Computed values

formula, space group, method, Debye temperature from elastic constants [K]
tetragonal Zn2SO, P-4m2, PBEsol+D3, 359.5
rhombohedral TiHfAlCuO6, R3, MACE-MPA-0 (machine-learned potential), 482.6
cubic Cd4S3O, Pm-3m, DFT (LDA), 317.8
trigonal AlSc5N6, P31m, PET-OMAD-S (machine-learned potential), 642.0
monoclinic ordered MgSn0.5Ge0.5O3, Cm, MACE-MPA-0 (machine-learned potential), 481.5
cubic ordered Mg0.25Zn0.75O, Pm-3m, rigid-ion Morse (force field), 652.8
tetragonal ordered Sc0.5In0.5N, P4/mmm, DFT-PBE, 602.3
L10 AuPd, P4/mmm, PET-OMAD-S (machine-learned potential), 203.1
cubic NiCu3, Pm-3m, MACE-MPA-0 (machine-learned potential), 363.9
rhombohedral ordered LiTa0.5Nb0.5O3, R-3, SevenNet-0 (machine-learned potential), 555.5
monoclinic AlGa3N3P, Cm, DFT-PBEsol, 570.3
Ti2GeSiO8, C2, MACE-MPA-0 (machine-learned potential), 259.4
triclinic ZrGe2Si3O12, P1, DFT-PBEsol, 313.3
hexagonal NbHfC2, P-6m2, DFT-PBE, 550.0
Si2SnGe, P-4m2, DFT-PBE, 365.3
cubic ordered Zn0.25Hg0.75Te, P-43m, Stillinger-Weber (force field), 151.8
tetragonal PtNiY2Sb2, P-4m2, SevenNet-l3i5 (machine-learned potential), 243.6
monoclinic ordered In0.8Al0.2As, Cm, DFT-PBE, 253.9
HfSn2SiO8, P-1, MACE-MPA-0 (machine-learned potential), 579.4
tetragonal InAl2SrLiP4, P-42m, PET-OMat-S (machine-learned potential), 240.5
tetragonal ordered NaBr0.5Cl0.5, P4/mmm, DFT-PBE, 245.0
Y2ScAlN4, Cm, PET-OMat-S (machine-learned potential), 438.3
trigonal Ti3SrBa2O9, P-3m1, SevenNet-0 (machine-learned potential), 589.8
cubic ordered CdSe0.25S0.75, P-43m, DFT-PBEsol, 209.3
orthorhombic Mg3AsP, Cmme, SevenNet-0 (machine-learned potential), 400.5
monoclinic ScBSO2, Cc, MACE-MPA-0 (machine-learned potential), 540.6
rhombohedral Al2ScYO6, R3, DFT (LDA), 694.1
K5NaSb2O8, P2, MACE-MPA-0+D3(BJ) (machine-learned potential), 347.6